a freestanding Hf0.5Zr0.5O2 membrane with (001) faces and 2 cation layers, derived from the polar oIII polymorph (Pca2_1) (polar axis c, Hf and Zr in alternate planes, with 1 × (F⁻ added on the positive face and O replaced by F on the negative face) per 26 Å² cell) was studied in HSE06 on r²SCAN+rVV10 geometries (remark: not checked against measurements), where its parent bulk phase energy with the monoclinic (P21/c) bulk set to zero equals 67.1 meV per cation. Within HSE06 on r²SCAN+rVV10 geometries, a freestanding HfO2 membrane with (001) faces and 4 cation layers, derived from the polar oIII polymorph (Pca2_1) (polar axis c, with 2 × (O replaced by 2 F) on each face per 26 Å² cell, faces named by its polarization as cut) (remark: not checked against measurements) is found to have a parent bulk phase energy with the monoclinic (P21/c) bulk set to zero of 72.4 meV per cation. a free-standing (112) slab of tetragonal (P42/nmc) ZrO2 with 3 cation layers (indexed on a 3.6 × 3.6 × 5.2 Å cell, bare, held to its symmetry) was studied in r²SCAN on r²SCAN+rVV10 geometries (remark: not checked against measurements), where its parent bulk phase energy with the monoclinic (P21/c) bulk set to zero equals 79.8 meV per cation.